First-principles data

According to DFT-PBEsol, AgIn2PSe2 (I-4m2) has a formation energy per atom of -0.31 eV per atom.

At the DFT-HSE06 level, Sc2CAs (P63/mmc) shows an average volume per atom of 16.2 Å3/atom.

At the TPSS level, HfCrC (P3m1) shows an average DOS within approximately ±0.2 eV of the Fermi level of 0.560 states/eV per atom, a mean Fermi speed of 2.617 10⁵ m/s, a near-E_F spin polarization of -32.97 % and a maximum atom-resolved spin moment of 1.738 Bohr magnetons.

At the DFT-r2SCAN level, Cd2HgBeS4 (Pmm2) shows an average volume per atom of 22.2 Å3/atom.

According to optB88-vdW, BeCd5S4Se2 (Cm) has a m_h* (harmonic average over directions) of 0.335 m_e.

At the DFT-PBEsol level, YCu3Zn2 (Cmmm) shows a polycrystalline P-wave velocity of 4.900 km/s, a polycrystalline shear wave velocity of 2.599 km/s and a Debye characteristic temperature from elastic data of 350.7 K.

At the HISS level, Hf2CuPd (Fm-3m) shows a lowest optical-branch frequency at the BZ center (negative for an imaginary mode) of 38.21 cm^-1.

At the DFT-PBEsol level, CsGaSbH (P3m1) shows a second-order elastic constant C13 of 14.36 GPa, a second-order elastic constant C33 of 33.67 GPa, a second-order elastic constant C44 of 16.66 GPa, a Poisson's ratio (Hill) of 0.245, a polycrystalline P-wave velocity of 3.188 km/s and a polycrystalline shear wave velocity of 1.853 km/s.

At the r²SCAN+D3(BJ)-ATM level, wurtzite magnesium selenide (P63mc) (+2% (0001) biaxial strain) shows an average volume per atom of 26.5 Å3/atom.

According to DFT-PBEsol, SrAuLiSi2 (I-4m2) has an electrical resistivity at 300 K of 16.2 μΩ cm.

At the r²SCAN+rVV10 level, WReS3Te (P3m1) shows an average volume per atom of 19.4 Å3/atom.

According to DFT (LDA), Ba2SrO3 (Cmcm) (at 6 GPa) has an average volume per atom of 17.3 Å3/atom.

As measured, unstrained ZnSiP2 (I-42d) has an electronic permittivity of 9.4 (in the basal plane) and a refractive index of 3.31 (at 600 nm, in the basal plane, 300 K). At the DFT-PBEsol level, chalcopyrite zinc silicon phosphide (-3% [110] uniaxial strain) (remark: doubtful) shows an orientationally averaged electronic relative permittivity ε_r,∞ of 10.91 and a mean long-wavelength refractive index of 3.302.

At the DFT-r2SCAN level, RbLiTeCl6 (P312) shows an electron effective mass of 1.87 m_e.

At the PET-MAD-S 1.6 (machine-learned potential) level, Pb2BiInS5 (Cmc21) (in the unit cell of Ba2BiInS5) (remark: without LO-TO splitting) shows a maximum zone-center phonon frequency (no LO-TO splitting) of 332 cm^-1.

At the PBEsol+SOC level, RhNiCu (P4mm) shows an average DOS within approximately ±0.2 eV of the Fermi level of 1.391 states/eV per atom, a maximum atom-resolved spin moment of 0.600 Bohr magnetons and a largest single-atom μ_orb (magnitude) of 0.049 Bohr magnetons.